DFT results

| Formula | Symmetry | Theory | Result |
|---|---|---|---|
| cubic Sr$_4$MgFe$_3$O$_{12}$ | Im$\bar{3}$m, cubic | r²SCAN+U | nearest neighbours (Fe–O) 1.82 Å; nearest neighbours (Mg–O) 2.04 Å; nearest neighbours (Sr–O) 2.73 Å |
| monoclinic TlCa$_2$PuBr$_8$ | P2/m, monoclinic | r²SCAN+rVV10 | volume 35 Å³/atom |
| hexagonal Zr$_2$V$_3$Fe | P6$_3$/mmc, hexagonal | DFT (r2SCAN) | plasma frequency 2.10 eV; rms Fermi velocity 1.82 ×10⁵ m/s; resistivity times mean free path 21.8 ×10⁻¹⁶ Ω m²; lowest plasma frequency 1.97 eV; highest plasma frequency 2.16 eV; resistivity times mean free path along best axis 20.8 ×10⁻¹⁶ Ω m² |
| triclinic C$_{11}$H$_{16}$N$_4$O$_2$S | P$\bar{1}$, triclinic | DFT (r2SCAN) | r2SCAN gap without the coupling 3.32 eV |
| tetragonal MgAu$_{14}$Ga | P4/mmm, tetragonal | DFT (r2SCAN) | states at the Fermi level per eV per atom of its element (Au 5d) 0.11; states at the Fermi level per eV per atom of its element (Ga 4s) 0.15; states at the Fermi level per eV per atom of its element (Ga 4p) 0.54 |
| tetragonal PdInGa$_5$ | P4/mmm, tetragonal | DFT (r2SCAN) | computed band gap 0.0 eV |
| anatase-type ZrO$_2$ | - | r²SCAN shifted to the HSE06 gap | onset of direct absorption at 1 per μm 5.78 eV; computed onset above band gap 0.23 eV; onset of direct absorption at 10 per μm 6.07 eV; direct absorption at 589 nm 0.00 per μm; efficiency of an ideal solar cell 0.5 μm thick by direct absorption 0.0 % |
| tetragonal CsCrF$_3$ | I4/mcm, tetragonal | r²SCAN+U | mean electron mass 2.60 m_e |
| antiperovskite Na$_3$OBr | - | r²SCAN shifted to the HSE06 gap | refractive index at long wavelengths 1.68; electronic permittivity 2.83; refractive index at 589 nm 1.73; Abbe number 20; onset of direct absorption at 1 per μm 3.40 eV; computed onset above band gap 0.01 eV |
| orthorhombic Nd$_2$NCl$_2$F | Ibam, orthorhombic | DFT (r2SCAN) | field gradient Vzz (N) 0.84 ×10²¹ V/m²; field gradient's asymmetry (N) 0.63; quadrupole coupling size (N) 0.417 MHz; highest NQR line (N) 0.379 MHz; field gradient Vzz (Cl) 0.87 ×10²¹ V/m²; field gradient's asymmetry (Cl) 0.33 |
| trigonal Rb$_3$LiTl$_2$F$_9$ | P$\bar{3}$m1, trigonal | DFT (r2SCAN) | permittivity at 633 nm (ε1) 0.73; permittivity at 633 nm (ε2) 1.1 |
| orthorhombic Y$_3$TaB$_7$ | Cmcm, orthorhombic | DFT (r2SCAN) | states at Fermi level with spin-orbit coupling 0.30 per eV per atom; cohesive energy with spin-orbit coupling 6.40 eV/atom |
| monoclinic La$_5$Zn$_4$ | C2/m, monoclinic | DFT (r2SCAN) | net moment 0.0 μB/atom |
| monoclinic Ca$_3$V$_2$O$_8$ | C2/m, monoclinic | r²SCAN shifted to the HSE06 gap | onset of direct absorption at 1 per μm 5.27 eV; computed onset above band gap 0.18 eV; onset of direct absorption at 10 per μm 5.45 eV; direct absorption at 589 nm 0.00 per μm; efficiency of an ideal solar cell 0.5 μm thick by direct absorption 0.0 % |
| tetragonal Ba$_3$SiO$_5$ | I4/mcm, tetragonal | DFT (r2SCAN) | electron density of states mass 3.1 m_e; effective density of conduction states at 300 K 1.4e+20 per cm³; distance to the next conduction band 0.64 eV; hole mass 1.4 m_e; hole density of states mass 6.6 m_e; effective density of valence states at 300 K 4.3e+20 per cm³ |
| hexagonal Y$_{10}$In$_3$As$_3$ | P$\bar{6}$2m, hexagonal | DFT (r2SCAN) | states at the Fermi level 0.35 per eV per atom |
| monoclinic NiRhTe$_4$ | P2/m, monoclinic | r²SCAN+rVV10 | width of hyperbolic range 0.00 eV; mean interband ε2 from 800 to 2500 nm 39 |
| orthorhombic BaTm$_2$NiO$_5$ | Immm, orthorhombic | r²SCAN+U | mean Bader charge (Ba) 1.54 e; mean Bader charge (Tm) 2.15 e; mean Bader charge (Ni) 1.25 e; mean Bader charge (O) -1.42 e |
| hexagonal Sc$_3$Ru$_2$In$_3$ | P$\bar{6}$2m, hexagonal | DFT (r2SCAN) | electrons per atom (filled shells, In 5p) 2.2; band centre from the Fermi level (filled shells, In 5p) -2.76 eV |
| tetragonal Sr$_2$YCoO$_6$ | I4/mmm, tetragonal | r²SCAN+U | field gradient Vzz (Co) 14.5 ×10²¹ V/m²; field gradient's asymmetry (Co) 0.00; quadrupole coupling size (Co) 148 MHz; highest NQR line (Co) 31.6 MHz |
| Mn3Sb(PO4)6 | R3 | r²SCAN+U | electrons per atom (filled shells, P 3p) 1.0; band centre from the Fermi level (filled shells, P 3p) -5.17 eV; electrons per atom (filled shells, O 2p) 5.0; band centre from the Fermi level (filled shells, O 2p) -2.93 eV |
| Zr2PdIn | P4/mmm | DFT (r2SCAN) | energy of formation -0.5 eV/atom |
| tetragonal Ca$_2$TaIr$_4$Ge$_3$ | P$\bar{4}$m2, tetragonal | DFT (r2SCAN) | bulk modulus 147 GPa |
| monoclinic CsLiHfSe$_3$ | P2$_1$/m, monoclinic | r²SCAN+rVV10 | quadrupole coupling size (Li) 0.022 MHz; highest NQR line (Li) 0.012 MHz; field gradient Vzz (Hf) -9.83 ×10²¹ V/m²; field gradient's asymmetry (Hf) 0.34; quadrupole coupling size (Hf) 801 MHz; highest NQR line (Hf) 170 MHz |
| RbLuO2 | R-3m | r²SCAN shifted to the HSE06 gap | refractive index at 589 nm (across c) 1.91; refractive index at 589 nm (along c) 1.85 |
| monoclinic C$_{12}$H$_{10}$N$_2$O | Pc, monoclinic | r²SCAN+rVV10 | mean electron mass 3.30 m_e |
| monoclinic TiTaC | C2/m, monoclinic | DFT (r2SCAN) | resistivity times mean free path along worst axis 20.0 ×10⁻¹⁶ Ω m² |
| CaZnP | C2/m | DFT (r2SCAN) | elastic constant (C44) 22.2 GPa; elastic constant (C55) 42.5 GPa; elastic constant (C66) 40.2 GPa; elastic constant (C15) -3.7 GPa; elastic constant (C25) -8.3 GPa; elastic constant (C35) 6.0 GPa |
| orthorhombic VWRuPt | Pmmm, orthorhombic | DFT (r2SCAN) | nearest neighbours (V–Pt) 2.70 Å; nearest neighbours (W–Ru) 2.70 Å |
| orthorhombic PtCuZn | Imm2, orthorhombic | DFT (r2SCAN) | mean Bader charge (Pt) -0.75 e; mean Bader charge (Cu) 0.22 e; mean Bader charge (Zn) 0.53 e |
| orthorhombic Mg$_2$Ag$_7$Sn$_2$Sb | Cmmm, orthorhombic | DFT (r2SCAN) | absorption of a small sphere in water (400 to 700 nm) 17 μm²/μm³; absorption of a small sphere in water (700 to 1350 nm) 4.5 μm²/μm³ |
| tetragonal Sr$_2$Pd$_4$Ge$_3$Si | P$\bar{4}$m2, tetragonal | DFT (r2SCAN) | interband ε2 (0.5 eV) 40; interband ε2 (0.75 eV) 55; interband ε2 (1 eV) 39; interband ε2 (1.25 eV) 29; interband ε2 (1.5 eV) 20; interband ε2 (2 eV) 9.4 |